DFT results

bare Ru(0001) against ZrO2(-111) (monoclinic, hydroxylated, 4.5 bridging OH per nm²), initial uptake of tricarbonyl(2,3-dimethylbutadiene)ruthenium with no inhibitor, precursor at 10 Pa | transition-state theory on rev-vdW-DF2//r²SCAN+rVV10 (no better than guessing on published processes) (remark: this method missed its lab check on sticking probabilities; first steps on ideal surfaces, not a film's selectivity; the limits are for a further step that takes 1 s or no time; this approach missed its lab check on selectivity; uptake on Ru(0001) may be too high) | lower limit of log10 of the uptake rate on Ru(0001) over that on ZrO2 (150 °C): 10.9 | lower limit of log10 of the uptake rate on Ru(0001) over that on ZrO2 (250 °C): 10.2 | lower limit of log10 of the uptake rate on Ru(0001) over that on ZrO2 (350 °C): 9.7 | upper limit of log10 of the uptake rate on Ru(0001) over that on ZrO2 (150 °C): 15.5 | upper limit of log10 of the uptake rate on Ru(0001) over that on ZrO2 (250 °C): 13.7 | upper limit of log10 of the uptake rate on Ru(0001) over that on ZrO2 (350 °C): 12.4